DFT results

PBEsol ΔSCF on r2SCAN geometries gives the Mg$_{Hf}$–Sn$_{Hf}$ complex in monoclinic hafnium dioxide (space group P2$_{1}$/c, no. 14) (charge -2, atom: Sn with 7 O at 2.05 to 2.47 Å, part of the defect) (remark: such values missed their lab check, which had only other elements) a Sn 3d binding energy minus that of tin substituting for hafnium in charge state 0 of -0.45 eV.